Computed values

crystalline Re/a-Al2O3 gate stack, with 4.5 O/nm² at the interface | r²SCAN with HSE06 band edges (remark: a learned potential made the glass; doubtful) | Schottky barrier to the valence band: 3.713 eV